Computed values

LAK on r2SCAN geometries predicts that an O atom (neighbours Ga at 1.89 Å (which has 4 O), Zn at 2.05 Å (3 O), In at 2.18 Å (6 O), Zn at 2.23 Å (4 O); 3.64 Å from the defect) at an O vacancy holding one H (charge +1; as H on metal; the missing O was bonded to 2 Ga and 1 Zn; nearest metals Ga at 1.8 Å, Zn at 2.0 Å, Ga at 2.8 Å, Zn at 3.2 Å and In at 3.3 Å) in amorphous InGaZnO$_4$ (a-InGaZnO$_4$) (remark: such values missed their lab check; a learned potential made the glass) has a quadrupole coupling C_Q of ¹⁷O of 2.22 MHz and a field-gradient asymmetry η of 0.82.